DFT results

* As3 Ga2 In2 P1 (space group Pm): PBEsol formation energy -0.2 eV/atom
* Ag1 Cu1 Ni4 Sn2 (space group Pm): AM05 (remark: doubtful: it includes the strain energy of another functional's geometry) formation energy -0.1 eV/atom
* MgZnSc4O8 (space group F-43m): PBEsol formation energy -3.2 eV/atom
* Al1 In1 O4 Zn1 (space group R3m): PBE formation energy -2.0 eV/atom
* Ag1 Al1 Co1 Pt1 (space group P4mm): PBE formation energy -0.2 eV/atom
* ordered In0.375Ga0.625Sb (space group P3m1): RPBE (remark: doubtful: it includes the strain energy of another functional's geometry) formation energy -0.2 eV/atom
* Al1 Ga1 In3 Sb5 (space group P1), P1 order with 40% unlike pairs: PBE formation energy -0.1 eV/atom
* Ba1 Si2 (space group P6/mmm): PBEsol formation energy -0.4 eV/atom; vs lab value: Ba1 Si2 (Pnma): formation enthalpy = -36.6 kcal/mol (298 K)